First-principles data

Task: estimate the r²SCAN+rVV10 result for a 5-atom Ag cluster on Si(111), with one H on each top Si atom (lowest flat-lying form) (remark: the flat form isn't level).
Answer: shortest Ag-Ag distance within the cluster 2.67 Å, shortest distance to a surface H atom 1.90 Å, net Bader charge on the cluster 0.12 e, net Hirshfeld spin moment on the cluster 0.6 μB and adhesion energy against the free cluster frozen in this shape (positive if bound) 1.54 eV

Q: What does PBEsol give for Ag3 on θ-TaN(0001) terminated by a full NH layer in place of the next N (most stable 3D or vertical isomer) (remark: an idealized termination)?
A: The shortest Ag-Ag distance within the cluster is 2.61 Å, the shortest distance to a surface H atom is 2.20 Å, the net Bader charge on the cluster is 0.36 e, the net Hirshfeld spin moment on the cluster is 0.0 μB and the adhesion energy against the free cluster frozen in this shape (positive if bound) is 1.51 eV.